Computed values

Si dangling bond (backed by three O) with added F near the interface of SiO2 on Si(001) under 1.5% biaxial tension, 3.6 Å into the amorphous SiO2 from interface 2 by HISS (remark: one site in one model; the site was built around H, so may be tight; a lower structure may be missing; not checked against measurements) -> passivation reaction energy referenced to molecular F$_2$ (E$_F$ at Si mid-gap, negative = exothermic) -6.44 eV, HF passivation energy E$_{pass}$ with 1/2 H$_2$ evolved (E$_F$ = E$_v$ + E$_g$/2 of Si, exothermic if negative) -3.40 eV